First-principles data

| formula | system | functional | remark | second-moment width √M2 of the full In, Ga and H ESR hyperfine envelope [mT] | standard deviation σ of the entire In, Ga and H hyperfine pattern in ESR after removing the nucleus with the largest contribution [mT] | spin PR (fraction of the ~170-atom supercell) |
|---|---|---|---|---|---|---|
| low-density amorphous structure of InGaZnO4 at 5.24 grams per cubic centimetre | O vacancy (charge +1; the missing O was bonded to 2 In and 1 Ga; nearest metals Ga at 1.8 Å, In at 2.3 Å, In at 2.4 Å, Ga at 3.2 Å and In at 3.4 Å) | HSE06 on r2SCAN geometries | not checked against measurements; a learned potential made the glass; this form is never the stable one in HSE06 | 88.8 | 21.9 | 0.030 |